First-principles data

formula & space group & functional & result \\
\hline
GeIn2Na2S6 & Cc & r2SCAN+rVV10 shifted to the HSE06 gap & n(0) 2.15; optical permittivity ε_opt 4.61; real refractive index (589 nm) 2.24; zero-frequency electronic birefringence Δn(0) 0.051; birefringence Δn at 589 nm 0.062; Abbe value 17 \\
Y4MgRu2Ag & R-3m & r²SCAN & Vzz at the Mg nucleus -0.14 ×10²¹ V/m²; asymmetry parameter of the electric field gradient at Mg 0.00; Mg NQCC (absolute value) 0.689 MHz; max. NQR freq. (Mg) 0.207 MHz; Vzz at the Ag nucleus 0.72 ×10²¹ V/m²; asymmetry parameter of the electric field gradient at Ag 0.00 \\
Y3Ga2Ge3 & I4cm & r²SCAN & Y 4d contribution to N(EF) in states per eV per Y atom 0.44; Ga 4s contribution to N(EF) in states per eV per Ga atom 0.068; Ga 4p contribution to N(EF) in states per eV per Ga atom 0.21; Ge 4s contribution to N(EF) in states per eV per Ge atom 0.022; Ge 4p contribution to N(EF) in states per eV per Ge atom 0.41 \\
C2H4O2N2 & P21/c & r2SCAN + SOC & valence-band spin splitting Δv 0.00 meV; k-linear spin-splitting coefficient of the valence band 0.00 eV Å; conduction-band spin splitting 0.00 meV; spin-splitting strength α in the conduction band 0.00 eV Å \\
InWO2 & C2/m & r2SCAN+U & ΔEf -1.33 eV per atom \\
Fe2OF3 & Amm2 & r2SCAN+U & distance between the nearest iron and oxygen atoms 1.90 Å; distance between the nearest iron and fluorine atoms 1.98 Å \\
Cl6KNpRb2 & P21/c & r2SCAN+U & calculated band gap 2.85 eV \\
C10H14O5 & P-1 & r2SCAN+rVV10 & Pugh's ductility index (B/G) 2.08; speed of longitudinal sound waves 4.03 km s⁻¹; transverse sound velocity 2.18 km s⁻¹; average acoustic velocity 2.43 km s⁻¹; Debye temperature 355 K; amorphous limit of the lattice thermal conductivity 1.1 W/(m·K) \\